Computed values

LAK on r2SCAN+rVV10 geometries run on MoS2 (2H polytype, P63/mmc) containing 5.8×10²⁰ Br atoms per cm³ on 1.56% of its S lattice sites, bulk layered crystal, periodic array of neutral dopants, at the undoped r2SCAN+rVV10 lattice, site symmetry m, no spin-orbit coupling (remark: not checked against measurements; another form is close in energy, and other methods may prefer it) finished: Br character of the CBM = 1.6 %, energy of the minority-spin conduction band edge relative to the majority-spin edge = -0.003 eV